First-principles data

We ran r2SCAN+rVV10 on La8Ge3AsTe4 (R-3m) and found that its ε2^inter(0.5 eV) is 0.44, its ε2^inter(0.75 eV) is 2.5, its ε2^inter(1 eV) is 7.3, its ε2^inter(1.25 eV) is 9.6, its ε2^inter(1.5 eV) is 9.8 and its ε2^inter(2 eV) is 6.6.
When MgPd6As (P4/mmm) is calculated with r2SCAN, the ε2^inter(3 eV) is 13 and the ε2^inter(5 eV) is 6.1.
We ran r2SCAN on intermetallic YbRhIn4 (Pmma) and found that its ε2^inter(3 eV) is 15 and its ε2^inter(5 eV) is 6.7.
When intermetallic Ca3Ag3Au (R-3) is calculated with r2SCAN, the ε2^inter(0.5 eV) is 81, the ε2^inter(0.75 eV) is 56, the ε2^inter(1 eV) is 46, the ε2^inter(1.25 eV) is 26, the ε2^inter(1.5 eV) is 16 and the ε2^inter(2 eV) is 9.7.
We ran r2SCAN on the strontium platinum aluminum germanide Sr2Pt4Al3Ge (P-4m2) and found that its ε2^inter(3 eV) is 6.0 and its ε2^inter(5 eV) is 4.8.
When Ho2Au (Pnma) is calculated with r2SCAN, the ε2^inter(0.5 eV) is 44, the ε2^inter(0.75 eV) is 27, the ε2^inter(1 eV) is 24, the ε2^inter(1.25 eV) is 24, the ε2^inter(1.5 eV) is 22 and the ε2^inter(2 eV) is 19.
When the lanthanum gallium antimonide La2GaSb (Cmcm) is calculated with r2SCAN+rVV10, the ε2^inter(0.5 eV) is 14, the ε2^inter(0.75 eV) is 12, the ε2^inter(1 eV) is 14, the ε2^inter(1.25 eV) is 14, the ε2^inter(1.5 eV) is 12 and the ε2^inter(2 eV) is 15.
When intermetallic Mg4InSn3 (Pmmm) is calculated with r2SCAN, the ε2^inter(0.5 eV) is 61, the ε2^inter(0.75 eV) is 41, the ε2^inter(1 eV) is 19, the ε2^inter(1.25 eV) is 9.2, the ε2^inter(1.5 eV) is 6.7 and the ε2^inter(2 eV) is 20.
When Ta6W5Mo (Immm) is calculated with r2SCAN, the ε2^inter(0.5 eV) is 24, the ε2^inter(0.75 eV) is 21, the ε2^inter(1 eV) is 22, the ε2^inter(1.25 eV) is 22, the ε2^inter(1.5 eV) is 23 and the ε2^inter(2 eV) is 14.
We ran r2SCAN on the samarium osmium boride SmOs4B4 (P42/n) and found that its ε2^inter(3 eV) is 19 and its ε2^inter(5 eV) is 12.
We ran r2SCAN on Ca2AuZnN (P21/m) and found that its ε2^inter(3 eV) is 6.6 and its ε2^inter(5 eV) is 5.5.
When Ti8C3O3N (R-3m) is calculated with r2SCAN, the ε2^inter(3 eV) is 6.1 and the ε2^inter(5 eV) is 7.1.